Computed values

## rhombohedral germanium telluride
PBEsol results
lowest optical phonon at the zone centre (negative if imaginary): 77.99 cm⁻¹

## ordered W0.5Mo0.5NBr in P-6m2, #187
PBE results
lattice constant a: 3.066 Å
lattice constant c: 11.23 Å
density: 8.492 g/cm³
mean distance to the nearest neighbour: 2.370 Å

## PtNiGe in I-4m2, #119
PBEsol results
remark: doubtful: it includes the strain energy of another functional's geometry
formation energy: -0.3 eV/atom

## ordered Cs1.5K0.5MnF6 in P-4m2, #115
PBE+U results
lattice constant a: 6.364 Å
lattice constant c: 8.974 Å

## ordered Sn0.25Si0.75O2 in C2, #5, under an applied pressure of 9 GPa
PBEsol results
volume: 11 Å³/atom

## LaYSc2O6 in P4/mmm, #123
PBEsol results
formation energy: -3.3 eV/atom

## rhombohedral indium oxide
revTPSS results
calculated band gap: 1.2 eV
experimental value: band gap 3.0 eV (corundum type, approximate)

## Ru2PtNi in C2/m, #12
PBE results
volume: 14 Å³/atom

## Mn2AlC2 in Cmmm, #65, cell parameters taken from Mn2AlB2
PBE results
net magnetic moment: 0.6 μB/atom

## TaNb2CN2 in Immm, #71, +1.5% isotropic strain within the (001) plane
PBEsol results
density of states within about 0.2 eV of the Fermi level: 0.443 states/eV per atom
energy relative to the unstrained cell: 8.773 meV/atom
mean in-plane stress, positive in tension: 8.760 GPa

## ordered Mg0.25Cd0.75S in Pm, #6
r2SCAN results
volume: 25 Å³/atom

## Li2BiNbO6 in Fm-3m, #225, cell parameters taken from Li2TaNbO6
PBEsol results
mean electron effective mass: 0.29 m_e